DFT results

Crystal  Case  Theory  Remark  ΔE_vac (P+ surface minus P− surface) [eV]
free-standing (001) slab of polar orthorhombic (Pca21) HfO2 with 6 cation layers  polar axis c, with 4 H2O taken up on each face per 26 Å² cell, faces named by its polarization as cut  PBEsol on r²SCAN+rVV10 geometries  not checked against measurements; the film left that phase as it relaxed, and what it became depends on the search; some molecules are loosely bound and turn easily; sensitive to the arrangement of H  -1.55